cubic SnCe₃ (#221)
functional: DFT (r2SCAN)
Ce-5d N(EF) per eV per Ce atom: 0.70
Ce-4f N(EF) per eV per Ce atom: 1.11
Sn-5s N(EF) per eV per Sn atom: 0.007
Sn-5p N(EF) per eV per Sn atom: 0.11

hexagonal InV₃Sb₅ (#191)
functional: r2SCAN+rVV10
V-3d N(EF) per eV per V atom: 0.75
In-5s N(EF) per eV per In atom: 0.033
In-5p N(EF) per eV per In atom: 0.85
Sb-5s N(EF) per eV per Sb atom: 0.030
Sb-5p N(EF) per eV per Sb atom: 0.27

orthorhombic Sn₂AgPtSr₂ (#26)
functional: DFT (r2SCAN)
Sr-4d N(EF) per eV per Sr atom: 0.44
Pt-5d N(EF) per eV per Pt atom: 0.34
Ag-4d N(EF) per eV per Ag atom: 0.060
Sn-5s N(EF) per eV per Sn atom: 0.035
Sn-5p N(EF) per eV per Sn atom: 0.66

Hf3Zr6O (Cmc21)
functional: DFT (r2SCAN)
Hf-5d N(EF) per eV per Hf atom: 0.47
Zr-4d N(EF) per eV per Zr atom: 0.54
O-2p N(EF) per eV per O atom: 0.020

cubic SrBaSb (#216)
functional: r2SCAN+rVV10
Ba-5d N(EF) per eV per Ba atom: 0.69
Sr-4d N(EF) per eV per Sr atom: 0.58
Sb-5s N(EF) per eV per Sb atom: 0.030
Sb-5p N(EF) per eV per Sb atom: 0.068

tetragonal ZnNb₄Ge (#124)
functional: DFT (r2SCAN)
Nb-4d N(EF) per eV per Nb atom: 0.75
Zn-3d N(EF) per eV per Zn atom: 0.023
Ge-4s N(EF) per eV per Ge atom: 0.013
Ge-4p N(EF) per eV per Ge atom: 0.093

orthorhombic ZnPd₁₄As (#38)
functional: DFT (r2SCAN)
Pd-4d N(EF) per eV per Pd atom: 1.06
Zn-3d N(EF) per eV per Zn atom: 0.010
As-4s N(EF) per eV per As atom: 0.085
As-4p N(EF) per eV per As atom: 0.28

hexagonal Co₃FeMo₂ (#194)
functional: DFT (r2SCAN)
Mo-4d N(EF) per eV per Mo atom: 1.11
Fe-3d N(EF) per eV per Fe atom: 0.50
Co-3d N(EF) per eV per Co atom: 1.02

tetragonal Rh₄TmB₄ (#137)
functional: DFT (r2SCAN)
Tm-5d N(EF) per eV per Tm atom: 0.54
Rh-4d N(EF) per eV per Rh atom: 0.54
B-2p N(EF) per eV per B atom: 0.26

tetragonal Fe₃Sm₂Si₅ (#128)
functional: DFT (r2SCAN)
Sm-5d N(EF) per eV per Sm atom: 0.18
Fe-3d N(EF) per eV per Fe atom: 0.43
Si-3p N(EF) per eV per Si atom: 0.082

triclinic Zn₂Cu₈Mn (#2)
functional: DFT (r2SCAN)
Mn-3d N(EF) per eV per Mn atom: 0.40
Cu-3d N(EF) per eV per Cu atom: 0.076
Zn-3d N(EF) per eV per Zn atom: 0.008

orthorhombic In₉Ni₄Sm₁₁ (#65)
functional: DFT (r2SCAN)
Sm-5d N(EF) per eV per Sm atom: 0.71
Ni-3d N(EF) per eV per Ni atom: 0.28
In-5s N(EF) per eV per In atom: 0.035
In-5p N(EF) per eV per In atom: 0.31